Computed values

Q: What does one-shot HSE06 on r2SCAN+rVV10 orbitals and geometries give for a free-standing (210) film of 7 cation layers cut from antipolar orthorhombic (Pbca) ZrO2 (indexed on a 10.1 × 5.3 × 5.1 Å cell, bare) (remark: not checked against measurements; the k-mesh can miss a band edge)?
A: The electron affinity (EA) from the bulk conduction band minimum, higher-vacuum-level face is 1.56 eV and the bulk-referenced electron affinity (lower-vacuum-level side) is 1.43 eV.

Task: estimate the r2SCAN result for the nitrogen-tin pair (N_{O}–Sn_{Hf}) in m-HfO2 (charge +4, at a 3-fold site of O, C1 symmetry, atom: the defect's N, with 2 O and 3 Hf as neighbours).
Answer: highest single-atom vibrational wavenumber with all other atoms frozen 870 1/cm, Einstein-oscillator wavenumber ν̃_E for one atom vibrating along its second-stiffest axis in an otherwise rigid lattice 718 1/cm and single-atom vibrational frequency in the softest direction with all other atoms frozen 371 1/cm

Task: estimate the ωB97M-V/SMD//B3LYP-D4 result for the third intermediate in the aqueous cleavage of the Si-N bond of Si(CH3)(NH2)2-NHSiH3 (a cluster model of SiCN) by H3PO4 (3 further explicit waters, etchant at 1 mol/L, associative path; at this point: adduct).
Answer: Si-N WBO (bond to leaving group) 0.45, IAO-derived charge of the silicon center 1.68 e, IAO partial charge of the leaving nitrogen atom -0.94 e and Wiberg bond order of the new Si–O bond 0.75

Task: estimate the RPBE result for a substitutional iridium atom (Ir_{Ru}) in hcp Ru (remark: the same calculation in PBEsol missed its lab check).
Answer: relaxation volume 0.6 Å³, dE_f/dε for biaxial strain in the (001) plane, tension positive -14 meV/% and formation energy change per unit tensile strain under [100] uniaxial stress -5 meV/%

Q: What does r2SCAN give for a nitrogen interstitial defect (N_{i}) in Nb (space group No. 229) (ground-state configuration, N adjacent to 6 Nb, N2 gas as the N reservoir) (remark: this method missed its lab check on heats of solution)?
A: The E_sol (no ZPE) is -2.85 eV and the solution energy E_sol including zero-point energy is -2.83 eV.

Task: estimate the transition-state theory on ωB97M-V//r2SCAN+rVV10 result for the reaction O-H* + Ru(cymene)(chd) → O-Ru(cymene)(chd·H)* (Ru(cymene)(chd) = (1,3-cyclohexadiene)(p-cymene)ruthenium) at a full inhibitor layer of bis(dimethylamino)dimethylsilane (bound by SiMe2(NMe2)2 + H* → SiC4H12N* + C2H7N; 0.7 per nm²) on methylated a-SiO2 representing SiOCH, with surface densities of 2.8 nm⁻² for Si-CH3 and 1.4 nm⁻² for OH (A = 1.45 nm², P = 10 Pa) (remark: not checked against measurements; from a constrained structure, not a true saddle; one patch of a glass that a learned potential made; the slab may have a lower form; with estimated vibrations).
Answer: Arrhenius activation energy referenced to the adsorbed state at 250 °C 2.03 eV, log10[k(250 °C)/s⁻¹] for the adsorbed precursor state reacting -7.7, decadic logarithm of the reverse reaction rate constant, k in s⁻¹, at 250 °C -2.5 and lg(rf / s⁻¹) per site, reverse reaction excluded, T = 250 °C -14.1

Q: What does PBEsol on r2SCAN geometries give for substitutional manganese on the silicon site (Mn_{Si}) in TiSi2 (space group No. 70)?
A: The atomic magnetic moment of manganese is 2.48 μB.

Q: What does HSE06 (partly with r2SCAN force constants) + T-matrix and Boltzmann transport give for Sn on Al's site in zinc-blende AlP (space group F-43m) (charge +1, no free-carrier scattering, 1e20 defects/cm³) (remark: the same calculation in r2SCAN missed its lab check on dopants that give free carriers)?
A: The average mass-only phonon-defect scattering rate at 1 THz is 0.49 ns⁻¹, the average mass-only phonon-defect scattering rate at 1.5 THz is 3.8 ns⁻¹, the average mass-only phonon-defect scattering rate at 2 THz is 27 ns⁻¹, the average mass-only phonon-defect scattering rate at 3 THz is 200 ns⁻¹, the average mass-only phonon-defect scattering rate at 4 THz is 70 ns⁻¹ and the average mass-only phonon-defect scattering rate at 6 THz is 55 ns⁻¹.

Q: What does HSE06 on r2SCAN geometries give for silicon on a nitrogen site at a coherent twin boundary (CTB) on (111) in BN (space group No. 216) (rotation-type twin, total supercell charge -1) (remark: not checked against measurements)?
A: The dopant segregation energy at the site closest to the fault plane, taken from the side of the polar fault with the lower dopant energy, negative values meaning segregation is favored is -0.080 eV and the minimum segregation energy over sites near the planar fault, for the side of the polar fault on which the defect has the lower energy, negative if bound to the fault is -0.102 eV.

Q: What does B2GP-PLYP-D3(BJ)//ωB97X-D3(BJ) give for gaseous ZrCl2(OMe)⁻ (singlet, anion of: dichloro(methoxo)zirconium)?
A: The Eel(S = 1) − Eel(S = 0) is 0.32 eV.

Q: What does HSE06 give for NbNiP (space group No. 62) (r2SCAN-optimized geometry with lattice parameters b < a < c)?
A: The ballistic-limit conductance per cross-sectional area, current crossing the (111) plane is 0.162 ×10¹⁵ S/m².

Q: What does HSE06 give for polar orthorhombic (Pca21) ZrO2 with Al on 6.25% of the cation sites, Ge on 3.12% of the cation sites and compensating vacancies on 1.56% of the O sites (stress-free, one quasi-random Zr29Al2GeO63 cell) (remark: not checked against measurements; the polar phase is strongly distorted)?
A: The a-axis lattice parameter is 5.271 angstrom, the b-axis length is 5.018 angstrom and the c-axis lattice constant is 5.063 angstrom.